DFT results

Task: estimate the r2SCAN+rVV10 result for rhombohedral Bi4Te3(10-14)/rhombohedral ZnCO3(10-14).
Answer: work of separation per unit area 0.339 J/m^2, shortest interatomic distance across the interface 2.73 Å and interface dipole (ID) -0.569 eV